First-principles data

Ag1 W1 (Pm-3m), under 2 GPa pressure by DFT-LDA → density of states within about 0.2 eV of the Fermi level 1.197 states/eV per atom, mean Fermi velocity 4.028 10⁵ m/s